Simulation summary

Task: estimate the DD-r2SCANH result for Mg₄BeSi₁₀O₂₅ (Ccc2, orthorhombic).
Answer: theoretical bandgap energy 9.67 eV